DFT results

Crystal, Symmetry, Method, Surface energy γ [J/m^2]
Gd1 N72 W3(10-10), "P3, no. 143", r2SCAN+rVV10, 0.10